Compound  Space group  Functional  Remark  Result
Ca2 Ge1 Ni2  C2/c  r2SCAN meta-GGA  -  unscreened plasma energy of free electrons 3.14 eV; least unscreened plasma energy over polarisations 1.86 eV; lowest plasmon 12.88 eV; plasmonic quality −ε1/ε2 at 633 nm 0.17; sunlight absorbed by an opaque piece 44 %; daylight through a 10 nm film 33 %
Bi1 Ge1 La4 Se2  P2/m  r2SCAN+rVV10  metallic, and in good metals electrons carry most of the heat  bulk over shear modulus 1.74; longitudinal sound speed 4.09 km/s; transverse sound speed 2.33 km/s; mean sound speed 2.59 km/s; Debye temperature 246 K; minimum lattice thermal conductivity 0.49 W/(m K)
Ag1 Au1 Cu1 Zn1  I-4m2  r2SCAN meta-GGA  -  field gradient Vzz (Cu) -0.68 ×10²¹ V/m²; field gradient's asymmetry (Cu) 0.00; quadrupole coupling size (Cu) 3.61 MHz; highest NQR line (Cu) 1.80 MHz; field gradient Vzz (Ag) 3.67 ×10²¹ V/m²; field gradient's asymmetry (Ag) 0.00
Eu2 N3 Si1  Cmce  r2SCAN meta-GGA  -  mean Bader charge (Eu) 1.64 e; mean Bader charge (Si) 3.14 e; mean Bader charge (N) -2.14 e